isolated neutral I–Xe diatomic system, zero of energy at infinitely separated atoms, lowest electronic state obtained; scalar-relativistic Hartree-Fock (remark: not checked against measurements); interatomic potential energy U(r) at r = 2.4 Å: 4.136 eV; interatomic potential energy U(r) at r = 2.6 Å: 2.306 eV; interatomic potential energy U(r) at r = 2.8 Å: 1.301 eV; interatomic potential energy U(r) at r = 3 Å: 0.742 eV; interatomic potential energy U(r) at r = 3.25 Å: 0.369 eV; interatomic potential energy U(r) at r = 3.5 Å: 0.182 eV
bulk zinc blende (F-43m) AlN; r2SCAN on r2SCAN+rVV10 geometries (remark: not checked against measurements); energy referenced to the bulk hexagonal wurtzite (P63mc) crystal: 48.1 meV per cation
In2O3 in the amorphous phase, O atom (bonded to 4 In; to 3 In without the defect; 3.36 Å from the defect) at interstitial H (charge -1; as a hydroxyl; nearest metals In at 2.2 Å, In at 2.4 Å, In at 2.5 Å, In at 3.0 Å and In at 3.4 Å); LAK on r2SCAN geometries (remark: such values missed their lab check; a learned potential made the glass; it may ionize in a larger cell; metals trap two of the electrons, and in HSE06 such forms are almost never as stable as charge +1; the sign means little, as η is near 1); ¹⁷O quadrupole coupling C_Q (eQV_zz/h): 1.80 MHz
interfacial Zn at coincident Mo(001)/TiN(001), solute coverage 1 atom per 0.79 nm², 8:9 coincidence cell, 45° rotation, TiN strained -0.7% and -0.7%; PBEsol (remark: the same calculation in r2SCAN missed its lab check; an idealized interface, with no sites tried inside the TiN); ΔW_sep per solute atom (Rice-Wang), solute on the Mo fracture surface, negative for embrittlement: 0.04 eV
GeS2 glass, reaction Ge-S + HF → Ge-F + H-S of one molecule with one Ge-S bond, mean of representative bonds, n = 3; rev-vdW-DF2 on r2SCAN+rVV10 geometries (remark: the same calculation in r2SCAN+rVV10 missed its lab check on reaction energies; a learned potential made the glass); energy of the product minus that of the free molecule plus the empty glass: 0.00 eV
LaPt (space group Cmcm, #63); r2SCAN+SOC (remark: not checked against measurements); G/A (ballistic) across (111): 0.676 ×10¹⁵ S/m²; average Sharvin conductance per unit area over all plane orientations: 0.605 ×10¹⁵ S/m²
α-aluminum(III) oxide (space group R-3c, #167), Ga_{Al}, charge -1, spin 1/2, about C3 symmetry, nucleus: O with 3 Al at 1.80 to 1.91 Å and 1 Ga at 2.00 Å, 2.0 Å from the atom with the most spin, mean of 3 alike; DD-PBE0 on HSE06 geometries (remark: this charge is never the stable one); ¹⁷O Fermi contact term: -171 MHz; A_dip(¹⁷O) (A∥ = A_iso + 2A_dip): -16.7 MHz; ¹⁷O quadrupole coupling constant: 1.98 MHz; net unpaired spin inside the atomic Voronoi polyhedron: 0.110 electrons
the aqueous cleavage of the Hf-O bond of Hf(OH)3-OHf(OH)3 (a cluster model of HfO2) by HF2⁻, 1 further explicit water, etchant at 1 mol/L, a path on which the metal first binds the new group; LC-ωPBE-D3(BJ)/SMD//B3LYP-D4 (remark: this method missed its lab check; in ωB97M-V/SMD it lies below a neighboring minimum, so is no barrier from that side; includes the metal's uptake of water; the metal may hold too few waters; with so few waters the separated reactants lie too high, so the etchant seems too reactive; forms with a further bridge, which can be much lower, were left out); ΔG‡(TS1) vs. separated reactants (Hf–F formation, 25 °C): -0.7 kJ/mol